Mg7Ti9N16 (space group R-3m); r²SCAN; resistivity–MFP product 30.0 10⁻¹⁶ Ω m²; resistivity–mean free path product along the most favorable axis 23.7 10⁻¹⁶ Ω m²; ρ0λ along the worst transport axis 64.2 10⁻¹⁶ Ω m²; net transport spin polarization along the majority-spin direction 0.00 %
TaVN (space group P4/nmm); r²SCAN; resistivity–MFP product 11.2 10⁻¹⁶ Ω m²; resistivity–mean free path product along the most favorable axis 8.2 10⁻¹⁶ Ω m²; ρ0λ along the worst transport axis 39.1 10⁻¹⁶ Ω m²; net transport spin polarization along the majority-spin direction 0.00 %
Ti8O5N3F8 (space group P4/mmm); r²SCAN; resistivity–MFP product 20.1 10⁻¹⁶ Ω m²; resistivity–mean free path product along the most favorable axis 17.1 10⁻¹⁶ Ω m²; ρ0λ along the worst transport axis 30.6 10⁻¹⁶ Ω m²; net transport spin polarization along the majority-spin direction 0.00 %
MgV2N3 (space group P63/mmc); r²SCAN; resistivity–MFP product 15.2 10⁻¹⁶ Ω m²; resistivity–mean free path product along the most favorable axis 13.5 10⁻¹⁶ Ω m²; ρ0λ along the worst transport axis 20.6 10⁻¹⁶ Ω m²; net transport spin polarization along the majority-spin direction -40 %
VO2 (space group P42nm); r²SCAN; resistivity–MFP product 19.3 10⁻¹⁶ Ω m²; resistivity–mean free path product along the most favorable axis 17.5 10⁻¹⁶ Ω m²; ρ0λ along the worst transport axis 24.2 10⁻¹⁶ Ω m²; net transport spin polarization along the majority-spin direction 100 %
Fe4Co4Al5Si3 (space group P-43m); r²SCAN; resistivity–MFP product 24.2 10⁻¹⁶ Ω m²; resistivity–mean free path product along the most favorable axis 24.2 10⁻¹⁶ Ω m²; ρ0λ along the worst transport axis 24.2 10⁻¹⁶ Ω m²; net transport spin polarization along the majority-spin direction 0.00 %
PtAuInBi (space group P-6m2); r²SCAN; resistivity–MFP product 14.2 10⁻¹⁶ Ω m²; resistivity–mean free path product along the most favorable axis 11.3 10⁻¹⁶ Ω m²; ρ0λ along the worst transport axis 29.4 10⁻¹⁶ Ω m²; net transport spin polarization along the majority-spin direction 0.00 %
Cu2In6O5Br5 (space group Pmmn); r²SCAN; resistivity–MFP product 67.5 10⁻¹⁶ Ω m²; resistivity–mean free path product along the most favorable axis 44.9 10⁻¹⁶ Ω m²; net transport spin polarization along the majority-spin direction 0.00 %
FeCo2Si6 (space group P-3m1); r²SCAN; resistivity–MFP product 11.8 10⁻¹⁶ Ω m²; resistivity–mean free path product along the most favorable axis 10.8 10⁻¹⁶ Ω m²; ρ0λ along the worst transport axis 14.6 10⁻¹⁶ Ω m²; net transport spin polarization along the majority-spin direction 0.00 %